Q: What does r2SCAN+U give for NaMoO2 in No. 13?
A: The net magnetic moment is 0.00 μB/atom.

Q: What does r²SCAN give for Pd2PtSn4 in No. 166?
A: The field gradient Vzz (Pt) is -17.0 ×10²¹ V/m² and the field gradient's asymmetry (Pt) is 0.00.

Task: estimate the r2SCAN+rVV10 with HSE06 band edges result for Mn_Ca in SrCa8As6 in No. 148 (Wyckoff site 18f, x = 0.0, y = 0.34, z = 0.78, optimal growth conditions for forming this defect) (remark: further charges may be stable).
Answer: formation energy with Fermi level at valence band top (charge +3) 1.10 eV, formation energy with Fermi level at valence band top (charge +2) 0.83 eV, formation energy with Fermi level at valence band top (charge +1) 0.62 eV and formation energy with Fermi level at valence band top (charge 0) 0.58 eV

Q: What does r²SCAN give for SrLa2Ga2 in No. 127?
A: The field gradient Vzz (Sr) is 8.70 ×10²¹ V/m², the field gradient's asymmetry (Sr) is 0.00, the quadrupole coupling size (Sr) is 64.2 MHz and the highest NQR line (Sr) is 10.7 MHz.

Task: estimate the r2SCAN shifted to the HSE06 gap result for Ba2Ag2CuZnF14 in C2/c.
Answer: efficiency of an ideal solar cell 0.5 μm thick by direct absorption 10.5 %

Q: What does r²SCAN give for Ni3Pt2Zn4 in No. 12?
A: The field gradient Vzz (Pt) is 10.3 ×10²¹ V/m² and the field gradient's asymmetry (Pt) is 0.41.

Q: What does r2SCAN+rVV10 with HSE06 band edges give for a bilayer with PbI2 on top of HfNCl?
A: The electron barrier from the lower sheet into the upper is -0.211 eV.

Q: What does r²SCAN give for Sr2Cu3AgSn4 in No. 115?
A: The shear modulus is 22.1 GPa and the universal anisotropy index is 0.31.

Q: What does r²SCAN give for the 193Ir Mössbauer spectrum of Ti4Co3Ir in R-3m?
A: The quadrupole splitting (Ir) is -0.47 mm/s, the field gradient Vzz (Ir) is -3.07 ×10²¹ V/m² and the field gradient's asymmetry (Ir) is 0.00.

Task: estimate the r2SCAN with spin–orbit coupling result for InSb3S6 in No. 11 (remark: The undoped crystal's own electrons and holes change the coefficient by 10 μV/K or more up to 10¹⁸ per cm³ at 900 K, and the second set's often at heavier doping and lower temperature too. Those values hang on the gap, and on giving electrons and holes the same relaxation time. r2SCAN usually makes a gap too narrow. HSE06 gives these bands a gap of 1.73 eV).
Answer: undoped Seebeck coefficient (600 K) -425 μV/K

Q: What does r²SCAN give for Mg6Ir2Zn in No. 136?
A: The field gradient Vzz (Ir) is -5.39 ×10²¹ V/m², the field gradient's asymmetry (Ir) is 0.66, the quadrupole coupling size (Ir) is 106 MHz and the highest NQR line (Ir) is 57.0 MHz.

Q: What does HSE give for interstitial H in Ag3Sn2Si3P6 in I-43m?
A: The transition level above valence band (0/-1) is 0.02 eV and the transition level below conduction band (0/-1) is 0.49 eV.

Q: What does r2SCAN with HSE06 band edges give for Li on Zn's site in LiNbO3-type ZnTiO3 in R3c (in the growth that favours it most)?
A: The formation energy with Fermi level in mid gap is 0.10 eV.

Task: estimate the r2SCAN with spin–orbit coupling result for CrTaS4 in No. 10.
Answer: orbital moments (spins along [1 0 0.48], Cr) -0.013 μB and orbital moments (spins along b, Cr) -0.014 μB

Task: estimate the GW (G0W0@HSE06) result for AgIn3As2S2 in No. 115.
Answer: calculated least direct gap 0.97 eV, calculated band gap with spin-orbit coupling 0.94 eV and calculated least direct gap with spin-orbit coupling 0.94 eV

Q: What does r2SCAN with spin–orbit coupling give for MgCoIn4 in No. 51?
A: The orbital moments (spins along a, Co) is 0.035 μB and the orbital moments (spins along c, Co) is 0.031 μB.

Task: estimate the r²SCAN result for Ba4IrGa in No. 15.
Answer: field gradient Vzz (Ir) -13.9 ×10²¹ V/m², field gradient's asymmetry (Ir) 0.22, quadrupole coupling size (Ir) 274 MHz, highest NQR line (Ir) 138 MHz and field gradient's asymmetry (Ga) 0.01

Task: estimate the r2SCAN with HSE06 band edges result for V_Si in Sr3Ta6Si4O26 in No. 189.
Answer: transition level above valence band (+4/+3) 0.73 eV and transition level below conduction band (+4/+3) 3.98 eV

Task: estimate the r2SCAN with spin–orbit coupling result for HfCo3Al2 in No. 123.
Answer: magnetic anisotropy constant 0.29 MJ/m³ and magnetic anisotropy energy 0.047 meV per magnetic atom

Task: estimate the r2SCAN with spin–orbit coupling result for NbFeP2 in No. 62.
Answer: orbital moments (spins along b, Nb) -0.005 μB, orbital moments (spins along b, Fe) 0.056 μB, orbital moments (spins along c, Nb) -0.007 μB and orbital moments (spins along c, Fe) 0.046 μB

Q: What does r2SCAN with HSE06 band edges give for W_Nb in Ba2LaNbO6 in No. 12 (remark: further charges may be stable)?
A: The transition level above valence band (+1/0) is 3.73 eV and the transition level below conduction band (+1/0) is 0.85 eV.

Task: estimate the r²SCAN result for the 193Ir Mössbauer spectrum of Rh5Ir2Pt5 in No. 12.
Answer: quadrupole splitting (Ir) -0.15 mm/s, field gradient Vzz (Ir) -0.90 ×10²¹ V/m² and field gradient's asymmetry (Ir) 0.59

Q: What does r²SCAN give for CaB5O7F3 in Cmc21 (at 600 K)?
A: The frequency below which heat is carried (50%) is 85 cm-1 and the frequency below which heat is carried (90%) is 718 cm-1.

Task: estimate the r2SCAN with HSE06 band edges result for Zr_i in Zr2ON2 in No. 1 (Δμ at the growth limit of lowest defect ΔH_f).
Answer: formation energy with Fermi level at valence band top (charge +3) 0.36 eV